{"compound": "Co2FeNi", "space_group": "Pmm2, orthorhombic", "method": "MEAM (force field)", "volume [Å³/atom]": 11}
{"compound": "YNbO2S2", "space_group": "P-4m2", "method": "DFT (PBE)", "ΔH_f [eV per atom]": -1.6}
{"compound": "TiMo3N4", "space_group": "P2/m", "method": "DFT (PBE)", "ΔH_f [eV per atom]": -0.7}
{"compound": "Cd2Si2As3I3", "space_group": "Cm", "method": "DFT (PBEsol)", "remark": "doubtful: it includes the strain energy of another functional's geometry", "ΔH_f [eV per atom]": -0.1}